According to r2SCAN, an O atom (bonded to 3 Ga; 3.05 Å from the defect) at an O vacancy holding one H (charge +1; as H on metal; the missing O was bonded to 1 In, 1 Ga and 2 Zn; nearest metals Zn at 1.9 Å, Zn at 2.0 Å, Ga at 2.4 Å, In at 2.4 Å and Zn at 2.9 Å) in amorphous In-Ga-Zn oxide (In:Ga:Zn = 1:3:6) (remark: such values missed their lab check; a learned potential made the glass) has a ¹⁷O quadrupole coupling C_Q (eQV_zz/h) of 4.81 MHz and a quadrupole asymmetry parameter η of 0.64.
At the r²SCAN+rVV10 level, the reaction Zr-O + H2 → Zr-H + H-O of one molecule with one Zr-O bond in Zr₂Al₂O₇ (amorphous) (for cleavage of one 2 Å bond chosen for its low final-state energy, with attack on Zr bound to 6 O and the leaving O bridging 3 Zr at 103° and 126° to the cleaved bond) (remark: barely checked against measurements; a learned potential made the glass; other bonds change too; probably about 0.2 eV too low, to judge by coupled cluster on molecules; the search is unsure in glasses with a metal; the attacked bond doesn't fully break) shows an ETS (vs. free gas + empty glass) of 1.21 eV.
At the rev-vdW-DF2 level, the band of the bend of NH bonded to Hf and Si (one mode per cell) at the reacting site after the step N-H* + HfCl4 → N-HfCl3* + HCl on β-Si₃N₄(10-10) (NH₂: 4.5 nm⁻², NH: 4.5 nm⁻²) (lateral cell size 1.3 nm²) (remark: such values missed their lab check in r2SCAN+rVV10; the product may have lower forms) shows a harmonic wavenumber of 997 cm-1.
At the PBEsol ΔSCF on r²SCAN+rVV10 geometries level, a C atom (bonded to 2 H and 2 C; one of 2 alike) of intact adsorbed (benzene)(1,3-cyclohexadiene)ruthenium on bare Mo(110) (coverage 0.89 per nm²) (remark: not checked against measurements; partly dissociated, with a bond stretched by over 18%) shows a core-level C 1s binding-energy shift (relative to C bonded to 2 H and 2 C in gaseous Ru(C6H6)(chd), after adding the adsorbate-free surface's work function) of -0.12 eV.